Computed values

1. a-SiO2 (4.1 OH/nm²), band of the Si-O stretch of OH bonded to Si (mixed with the motion of the slab's own bonds; the lower in wavenumber of 2 such; one mode per cell) at the reacting site before the step O-H* + O-SiH3* → (O)2SiH2* + H2 (earlier: SiH3(NiPr2) binds at O-H and loses NiPr2 as HNiPr2), cell area 1.5 nm²: r2SCAN+rVV10 (remark: not checked against measurements; one small patch, and a learned potential made the glass) infrared intensity (per cell, field normal to the surface) 8.8 km/mol
2. Si(100)-(2×1), with one NH2 and one H on each dimer, and every NH2 on the same side of the row, band of the Si-H stretch of SiH bonded to three Si (one mode per cell) at the reacting site before the step N-H* + SiMe3(NMe2) → N-SiMe3* + HNMe2, 1.2 nm² cell: r2SCAN+rVV10 (remark: not checked against measurements; this method's intensities are noisy on Si and Ge, and weak ones by twofold or more) infrared intensity (per cell, field normal to the surface) 23 km/mol